Formula, Space group, System, Theory, Result
Zn2SiO4, "I-42m, tetragonal", "(301) surface, O (out of ZnO) termination above half a layer of O, Zn (out of ZnO) and Si", r2SCAN, outward relaxation of surface O atoms relative to the slab center 0.03 Å
LaAuZn3, Cmcm, "(101) surface, ending in Zn over LaAuZn", r2SCAN, outward relaxation of surface Zn atoms relative to the slab center -0.12 Å
V2NiS4, "C2/m, monoclinic", "(40-1) surface, half a layer of NiS2 termination above V", r2SCAN, outward relaxation of surface Ni atoms relative to the slab center -0.44 Å; outward relaxation of surface S atoms relative to the slab center 0.01 Å
TbSb, Fm-3m, "(111) surface, ending in half a plane of Tb over Sb", r2SCAN+rVV10, outward relaxation of surface Tb atoms relative to the slab center -0.50 Å